Computed values

Compound & System & Theory & Remark & Upper bound on log10(k_∞/cm³ molecule⁻¹ s⁻¹) at 100 °C & Upper bound on log10(k_∞/cm³ molecule⁻¹ s⁻¹) at 200 °C & Upper bound on log10(k_∞/cm³ molecule⁻¹ s⁻¹) at 300 °C & Upper bound on log10(k_∞/cm³ molecule⁻¹ s⁻¹) at 400 °C \\
\hline
the gas-phase protolysis ScCl3 + (CH3)3CNH2 → Sc((CH3)3CNH)Cl2 + HCl & - & collision-limit rate theory on ωB97M-V//ωB97X-D3(BJ) & this method missed its lab check on rates; no saddle was found, and the real rate may be far lower; the pair may be trapped as a complex & -22.5 & -20.0 & -18.3 & -17.2 \\
gas-phase reaction MoF6 + Si(NH2)3 → MoF5 + SiF(NH2)3 & second reactant: a molecular model of a K centre, which is a threefold Si with an unpaired electron; surface modeled: silicon nitride & collision theory for hard spheres 5 Å across & not checked against measurements; no saddle was found, and the real rate may be far lower; the pair has a much lower bound form, so the molecule may stay on the site instead & -9.5 & -9.5 & -9.4 & -9.4 \\
gas-phase ligand-exchange reaction CuI + Al(CH3)3 → Cu(CH3) + Al(CH3)2I & - & collision-limit rate theory on ωB97M-V//ωB97X-D3(BJ) & not checked against measurements; no saddle was found, and the real rate may be far lower; the pair may be trapped as a complex & -13.4 & -12.4 & -11.8 & -11.4 \\
gas-phase ligand exchange CuI + SiH3N(CH3)2 → Cu(N(CH3)2) + SiH3I & - & collision-limit rate theory on PBE0-D3(BJ)//ωB97X-D3(BJ) & not checked against measurements; no saddle was found, and the real rate may be far lower; the pair may be trapped as a complex & -31.4 & -26.6 & -23.5 & -21.3 \\
gas-phase ligand exchange SiH3N(CH3)2 + AlI3 → SiH3I + Al(N(CH3)2)I2 & - & collision-limit rate theory on CCSD(T)//ωB97X-D3(BJ) & not checked against measurements; no saddle was found, and the real rate may be far lower; the pair may be trapped as a complex & -11.8 & -11.4 & -11.1 & -10.9 \\
gas-phase ligand-exchange reaction TiBr4 + AlH(CH3)2 → TiHBr3 + Al(CH3)2Br & - & collision-limit rate theory on PBE0-D3(BJ)//ωB97X-D3(BJ) & not checked against measurements; no saddle was found, and the real rate may be far lower & -9.7 & -9.6 & -9.5 & -9.5 \\
gas-phase reaction Al(C2H5)3 + HCOOH → Al(C2H5)2(HCOO) + C2H6 & - & collision theory for hard spheres 5 Å across & not checked against measurements; no saddle was found, and the real rate may be far lower & -9.4 & -9.4 & -9.3 & -9.3 \\
gas-phase oxidative-addition pathway from IrH(CO)3 + SiH4 to IrH2(SiH3)(CO)3 & - & collision theory for hard spheres 5 Å across & not checked against measurements; no saddle was found, and the real rate may be far lower; may be far slower at low pressure & -9.4 & -9.3 & -9.3 & -9.3 \\
gas-phase ligand-exchange reaction HfF4 + AlH(CH3)2 → HfHF3 + Al(CH3)2F & - & collision-limit rate theory on PW6B95-D3(BJ)//ωB97X-D3(BJ) & not checked against measurements; no saddle was found, and the real rate may be far lower; one step's saddle wasn't found in DFT; the pair may be trapped as a complex & -11.3 & -10.8 & -10.4 & -10.2 \\
the gas-phase protolysis InCl3 + CH3OH → In(CH3O)Cl2 + HCl & - & collision-limit rate theory on PBE0-D3(BJ)//ωB97X-D3(BJ) & the same calculation in ωB97M-V missed its lab check on rates; no saddle was found, and the real rate may be far lower & -21.0 & -18.5 & -16.9 & -15.7 \\
the gas-phase ligand exchange Cu(P(CH3)3)Cp + AlH3 → CuH(P(CH3)3) + AlH2Cp & - & collision-limit rate theory on PW6B95-D3(BJ)//ωB97X-D3(BJ) & not checked against measurements; no saddle was found, and the real rate may be far lower; one step's saddle wasn't found in DFT & -12.7 & -11.7 & -11.1 & -10.7 \\
gas-phase reaction RhCl(PF3)2 + CH3OH → Rh(CH3O)(PF3)2 + HCl & - & collision-limit rate theory on CCSD(T)//ωB97X-D3(BJ) & the same calculation in ωB97M-V missed its lab check on rates; no saddle was found, and the real rate may be far lower & -18.9 & -17.2 & -16.1 & -15.2 \\